Computed values

According to PBEsol, Hf3N4 [C2/m] (-0.75% biaxial strain in the (001) plane) has a ΔE vs. the undeformed cell of 1.895 meV per atom and an average in-plane normal stress (+ tensile, − compressive) of -3.159 GPa.

According to LDA, Sn2HgMgAs3P [P1] (+2.25% isotropic strain within the (001) plane) has a ΔE vs. the undeformed cell of 5.777 meV per atom and an average in-plane normal stress (+ tensile, − compressive) of 1.539 GPa.

At the LDA level, chalcopyrite ZnGeP2 [I-42d] (-1% biaxial strain in the (110) plane) shows a ΔE vs. the undeformed cell of 2.320 meV per atom and an average in-plane normal stress (+ tensile, − compressive) of -1.965 GPa.

At the PET-OMAD-S (machine-learned potential) level, B3As2Sb [I-4m2] (+1% isotropic strain within the (001) plane) shows a ΔE vs. the undeformed cell of 2.150 meV per atom and an average in-plane normal stress (+ tensile, − compressive) of 2.271 GPa.

At the PET-MAD-S 1.6+D3(BJ) (machine-learned potential) level, YClBr2 [C2/m] (+0.75% isotropic strain within the (001) plane) shows a ΔE vs. the undeformed cell of 0.422 meV per atom and an average in-plane normal stress (+ tensile, − compressive) of 0.262 GPa.

At the PBEsol level, SnSi5 [I-4m2] (+3.6% uniaxial strain along [110]) shows a ΔE vs. the undeformed cell of 9.084 meV per atom and a uniaxial normal stress (compression negative) of 3.723 GPa.

According to PET-MAD-S 1.6+D3(BJ) (machine-learned potential), CuAu-ordered copper aluminum diselenide (+1.6% [110] uniaxial strain, lateral dimensions fixed) has a ΔE vs. the undeformed cell of 1.346 meV per atom and a uniaxial normal stress (compression negative) of 1.192 GPa.

According to PBEsol, c-zirconium(IV) nitride (ε_biax = +1% in the (110) plane, all other strains zero) has a ΔE vs. the undeformed cell of 3.710 meV per atom and an average in-plane normal stress (+ tensile, − compressive) of 5.307 GPa.

According to MACE-MPA-0 (machine-learned potential), Ag4NaBr5 [I4/mmm] (ε_biax = +1.6% in the (001) plane, all other strains zero) has a ΔE vs. the undeformed cell of 2.869 meV per atom and an average in-plane normal stress (+ tensile, − compressive) of 1.063 GPa.

At the LDA level, Ga2ZnSeSTe2 [P1] (-1% isotropic strain within the (100) plane) shows a ΔE vs. the undeformed cell of 1.285 meV per atom and an average in-plane normal stress (+ tensile, − compressive) of -0.829 GPa.

According to OFR2, Al3GaN4 [C2/m] (-1% isotropic strain within the (001) plane) has a ΔE vs. the undeformed cell of 3.172 meV per atom and an average in-plane normal stress (+ tensile, − compressive) of -5.795 GPa.

At the SevenNet-l3i5 (machine-learned potential) level, GeSi3 [Pmma] (+2% uniaxial deformation along [100]) shows a ΔE vs. the undeformed cell of 3.123 meV per atom and a uniaxial normal stress (compression negative) of 2.355 GPa.